Calculated properties

PBE gives SiC [P6₃/mmc] (remark: doubtful: it includes the strain energy of another functional's geometry) a relative energy vs. the R3m polymorph of 31.64 meV per atom.

Stillinger-Weber (force field) predicts that zinc-blende ZnS has a relative energy vs. the R3m polymorph of 0.00 meV per atom.

LDA gives cubic perovskite BaTiO₃ (remark: doubtful: it includes the strain energy of another functional's geometry) a relative energy vs. the R3m polymorph of -0.20 meV per atom.

r²SCAN gives O3-NaVS₂ (remark: doubtful: it includes the strain energy of another functional's geometry) a relative energy vs. the R3m polymorph of -23.26 meV per atom.

PBEsol gives orthorhombic ZnGeN2 [Pna21] (remark: doubtful: it includes the strain energy of another functional's geometry) a relative energy vs. the R3m polymorph of -187.0 meV per atom.

LAK predicts that Mg3ZnO4 [R-3m] (remark: doubtful: it includes the strain energy of another functional's geometry) has a relative energy vs. the R3m polymorph of -71.19 meV per atom.

PBE gives CuZnO2 [R-3m] (remark: doubtful: it includes the strain energy of another functional's geometry) a relative energy vs. the R3m polymorph of 105.3 meV per atom.

LDA predicts that perovskite CdSnO₃ (remark: doubtful: it includes the strain energy of another functional's geometry) has a relative energy vs. the R3m polymorph of -215.2 meV per atom.

PBEsol predicts that rhombohedral KNbO₃ [R3m] (initialized in the R3c phase) has a relative energy vs. the R3m polymorph of 0.03 meV per atom.

rigid-ion Morse (force field) gives MgAl₂O₄ [Cmcm] a relative energy vs. the R3m polymorph of -13.52 meV per atom.

PBEsol predicts that ordered Cd₀.₅Zn₀.₅S [P-4m2] (remark: doubtful: it includes the strain energy of another functional's geometry) has a relative energy vs. the R3m polymorph of -18.45 meV per atom.

GFN1-xTB (tight binding) predicts that wurtzite Si₀.₅Ge₀.₅ [P6₃mc] has a relative energy vs. the R3m polymorph of 25.45 meV per atom.

LDA (VWN) gives ε-InSe (remark: doubtful: it includes the strain energy of another functional's geometry) a relative energy vs. the R3m polymorph of 0.49 meV per atom.

r²SCAN predicts that inverse spinel MgGa2O4 [Imma] (remark: doubtful: it includes the strain energy of another functional's geometry) has a relative energy vs. the R3m polymorph of -26.83 meV per atom.

optB88-vdW gives ordered Mg₀.₅Cd₀.₅Te [P-4m2] a relative energy vs. the R3m polymorph of 0.57 meV per atom.

LDA predicts that SnC [P6₃mc] (relaxed from P63mc polymorph 1) (remark: doubtful: it includes the strain energy of another functional's geometry) has a relative energy vs. the R3m polymorph of -1.64 meV per atom.

PW91 gives InTe [C2/m] (remark: doubtful: it includes the strain energy of another functional's geometry) a relative energy vs. the R3m polymorph of 52.20 meV per atom.

PBE gives 1T-MoS₂ (remark: doubtful: it includes the strain energy of another functional's geometry) a relative energy vs. the R3m polymorph of 280.0 meV per atom.

LDA gives ordered Cd₀.₅Zn₀.₅Se [P3m1] a relative energy vs. the R3m polymorph of 3.57 meV per atom.

PET-OMat-S (machine-learned potential) predicts that InAlN2 [I-42d] has a relative energy vs. the R3m polymorph of -93.79 meV per atom.

MACE-MPA-0 (machine-learned potential) gives ordered Sn₀.₅Ge₀.₅ [P6₃mc] a relative energy vs. the R3m polymorph of -61.81 meV per atom.